{"formula": "an extra Ir atom in amorphous Al2SiO5", "case": "charge +2, Fermi level at mid-gap, mean over cells' lowest sites", "xc": "r2SCAN+rVV10 on r2SCAN geometries", "remark": "not checked against measurements; a learned potential made the glass", "heat of solution relative to bulk Ir [eV]": 5.25, "solution energy relative to an isolated Ir atom [eV]": -2.33}
{"formula": "cleavage of HI* to H* + I* on Ru(0001) with a preadsorbed O adlayer of areal density 11.8 nm⁻²", "case": "simulation cell of 1.02 nm² in the surface plane", "xc": "harmonic transition-state theory on optB88-vdW//rev-vdW-DF2", "remark": "the same calculation in rev-vdW-DF2 missed its lab check on clean surfaces' barriers; any barrier to entering the layer is left out; the saddle is mainly another motion than the bond's breaking", "log10 γ (reaction probability per gas-phase collision with the surface, no blocking by the layer, 300 °C)": 0.0}